First-principles data

[transition-state theory on optB88-vdW//r2SCAN+rVV10] bare (100) face of TiN, reaction [C4H4N]* + Mo(CO)6 → [C4H4N]Mo(CO)5* + CO at a full inhibitor layer of pyrrole (bound by pyrrole → C4H4N* + ½ H2; 3.9 per nm²), less one molecule per cell,, surface cell area 1.78 nm², p = 10 Pa (remark: not checked against measurements; from a constrained structure, not a true saddle; with estimated vibrations): log10 of the net rate per site in s⁻¹ at 150 °C, ignoring competing reactions = -8.1
[rev-vdW-DF2//r2SCAN+rVV10] clean (110) surface of tungsten, reaction Mo(CO)6 → Mo(CO)5* + CO* at a full inhibitor layer of aniline (bound by aniline → C6H6N* + ½ H2; 2.7 per nm²), 1.48 nm² surface unit cell (remark: not checked against measurements): ΔEr for forming the adsorbed products from the non-interacting reactants = -1.67 eV
[HSE06-D3(BJ)//r2SCAN+rVV10] amorphous SiO2 with 4.1×10¹⁴ OH/cm², reaction O-H* + CCTBA → O-Co2(CO)6(C6H10·H)* (CCTBA = dicobalt hexacarbonyl tert-butylacetylene) at a full inhibitor layer of (dimethylamino)trimethylsilane (bound by SiMe3(NMe2) + H* → SiC3H9* + C2H7N; 2.8 per nm²), 1.45 nm² surface unit cell (remark: not checked against measurements; a structure isn't fully relaxed; from a constrained structure, not a true saddle; one patch of a glass that a learned potential made; other bonds change too; the slab has a lower form): transition-state energy referenced to the reactants at infinite separation = 3.39 eV, Ea from the adsorbed state = 4.07 eV, increase in TS energy caused by the inhibitor, relative to the uninhibited surface, each at its best site = 3.24 eV
[r2SCAN+rVV10] clean (111) surface of copper, reaction AlEt3 → AlEt2* + Et* (AlEt3 = triethylaluminium) at a full inhibitor layer of butanethiol (bound by BuSH → C4H9S* + ½ H2; 6.1 per nm²), 1.48 nm² surface unit cell (remark: not checked against measurements; a surface atom is drawn up, over an unknown barrier; includes a rearrangement of the surface; the inhibitors move aside, over an unknown barrier): ΔEr for forming the adsorbed products from the non-interacting reactants = 1.92 eV
[transition-state theory on optB88-vdW//r2SCAN+rVV10] bare Mo(110), reaction ZnEt2 → C4H9Zn* + H* (by C-H scission; ZnEt2 = diethylzinc) at a full inhibitor layer of butanethiol (bound by BuSH → C4H9S* + ½ H2; 5.9 per nm²), 1.54 nm² cell, gas at 10 Pa (remark: not checked against measurements; assumes that the H is carried off; from a constrained structure, not a true saddle; other bonds change too; the inhibitors move aside, over an unknown barrier; the top may be a constrained point on the way into the layer; with estimated vibrations): log10 of the net rate per site in s⁻¹ at 150 °C, ignoring competing reactions = -23.0, log10 of the net rate per site in s⁻¹ at 250 °C, ignoring competing reactions = -18.7, log10 of the net rate per site in s⁻¹ at 350 °C, ignoring competing reactions = -15.7
[rev-vdW-DF2//r2SCAN+rVV10] amorphous HfO2 with 6.7 F per nm², reaction [C6H6N]H* + Ru(EtCp)2 → [C6H6N]Ru(EtCp)* + EtCpH (Ru(EtCp)2 = bis(ethylcyclopentadienyl)ruthenium) at a full inhibitor layer of aniline (bound by aniline → aniline*; 3.3 per nm²), 1.19 nm² cell (remark: not checked against measurements; one patch of a glass that a learned potential made; the slab has a lower form): ΔE_rxn (separated reactants → separated products) = 2.81 eV
[transition-state theory on r2SCAN+rVV10] native oxide of molybdenum, modeled as amorphous MoO3 with 4.1 OH per nm², reaction Ru(tmm)(CO)3 → Ru(tmm)(CO)2* + CO (Ru(tmm)(CO)3 = tricarbonyl(trimethylenemethane)ruthenium) at a full inhibitor layer of ethanol (bound by EtOH + OH* → C2H5O* + H2O; 3.4 per nm²), surface cell area 1.46 nm², p = 10 Pa (remark: not checked against measurements; a structure isn't fully relaxed; from a constrained structure, not a true saddle; one patch of a glass that a learned potential made; with estimated vibrations): log10 of the net rate per site in s⁻¹ at 150 °C, ignoring competing reactions = -13.4, log10 of the net rate per site in s⁻¹ at 250 °C, ignoring competing reactions = -10.8, log10 of the net rate per site in s⁻¹ at 350 °C, ignoring competing reactions = -9.0
[transition-state theory on HSE06-D3(BJ)//r2SCAN+rVV10] Al2O3 (amorphous, bare surface), reaction [C6H5N]H* + Ru(EtCp)2 → [C6H5N]Ru(EtCp)* + EtCpH (Ru(EtCp)2 = bis(ethylcyclopentadienyl)ruthenium) at a full inhibitor layer of aniline (bound by aniline → C6H6N* + H*; 2.7 per nm²), less one molecule per cell,, surface cell area 1.11 nm², p = 10 Pa (remark: not checked against measurements; crowded by its periodic images; one patch of a glass that a learned potential made; with estimated vibrations): log10 of the net rate per site in s⁻¹ at 150 °C, ignoring competing reactions = -33.2, log10 of the net rate per site in s⁻¹ at 250 °C, ignoring competing reactions = -25.5, log10 of the net rate per site in s⁻¹ at 350 °C, ignoring competing reactions = -21.5
[r2SCAN+rVV10] wurtzite CoO(0001) with 5.7 bridging OH per nm² (a model of cobalt's native oxide), (1,3-cyclohexadiene)(p-cymene)ruthenium adsorbed, 1.40 nm² cell (remark: not checked against measurements): adsorption energy of the intact molecule, negative when bound = -1.26 eV
[HSE06-D3(BJ)//r2SCAN+rVV10] Si(100)-(2×1):NH2,H (one pair per dimer, NH2 confined to one side of the dimer row), reaction N-H* + MoOCl4 → N-MoOCl3* + HCl, 1.18 nm² surface unit cell (remark: not checked against measurements; the adsorbed by-product has given its proton to another atom): ΔEr for forming the adsorbed products from the non-interacting reactants = -1.86 eV, reaction energy for desorption of the gaseous product = 1.33 eV
[transition-state theory on rev-vdW-DF2//r2SCAN+rVV10] amorphous WO3 with 4.1 OH per nm² (a model of tungsten's native oxide), carrying the product of O-H* + Ru(dmbd)(CO)3 → O-Ru(CO)3(dmbd·H)*, reaction Ru(CO)3(dmbd·H)* + H2 → RuH(CO)3* + dmbd·H2, 1.46 nm² cell, gas at 10 Pa (remark: not checked against measurements; a higher saddle may lie on the way; one patch of a glass that a learned potential made): Arrhenius activation energy for reaction from the adsorbed state (250 °C) = 1.16 eV, log10 of the rate constant from the adsorbed state in s⁻¹ at 250 °C = 1.0, base-10 logarithm of the reverse rate coefficient in s⁻¹ at 250 °C = 7.1, log10 of the reaction probability per surface collision at 250 °C = -11.9
[transition-state theory on optB88-vdW//r2SCAN+rVV10] bare Ru(0001), reaction 2 PC8H18O3* → P2C16H34O5* + H2O* at a full inhibitor layer of octylphosphonic acid (bound by OctPO3H2 → PC8H18O3* + ½ H2; 5.7 per nm²), 1.57 nm² cell (remark: r2SCAN+rVV10 missed its lab check on layers' densities and losses; the reference surface relaxed to a lower form; with estimated vibrations): forward Arrhenius activation energy at 250 °C = 1.70 eV, log10 k_fwd (k_fwd in s⁻¹) at 250 °C = -2.7, lg(rf / s⁻¹) per site, reverse reaction excluded, T = 250 °C = -2.7